Computed values

Q: What does MACE-MPA-0 (machine-learned potential) give for a neutral aluminum-on-lithium antisite defect in ordered spinel LiAl5O8 (56-atom cell, from the pure elements)?
A: The formation energy is 2.11 eV.

Task: estimate the PBEsol result for a neutral native germanium interstitial in monoclinic Ge11C (space group No. 5) (24-atom cell, Ge-rich).
Answer: formation energy 1.19 eV

Q: What does PBEsol+D3(BJ) give for a neutral native rubidium interstitial in monoclinic Rb2Te5 (space group No. 12) (28-atom cell, Rb-rich) (remark: doubtful: it includes the strain energy of another functional's geometry)?
A: The formation energy is -0.94 eV.

Task: estimate the r²SCAN+rVV10 result for a neutral oxygen monovacancy (2-fold site) in rhombohedral NiBi2PtO6 (space group No. 146) (30-atom cell, from the pure elements) (remark: doubtful: it includes the strain energy of another functional's geometry).
Answer: formation energy 2.78 eV

Q: What does HSE06 give for a neutral Sn vacancy (next to 2 S and 4 Te) in HfSnS2Te2 (space group Cm) (36-atom cell, from the pure elements) (remark: doubtful: it includes the strain energy of another functional's geometry)?
A: The formation energy is 1.55 eV.

Task: estimate the r²SCAN+D3(BJ)-ATM result for a neutral ruthenium monovacancy in hexagonal NbRuGe (space group No. 187) (36-atom cell, from the pure elements) (remark: doubtful).
Answer: formation energy 2.39 eV

Task: estimate the r2SCAN result for a neutral selenium monovacancy in monoclinic FeTeSe (space group No. 10) (24-atom cell, from the pure elements) (remark: doubtful).
Answer: formation energy 2.14 eV

Q: What does HSE06 give for a neutral Ge vacancy (site 3 of 4) in Ge4Bi3InTe10 (space group Pm) (36-atom cell, from the pure elements) (remark: doubtful: it includes the strain energy of another functional's geometry)?
A: The formation energy is 0.96 eV.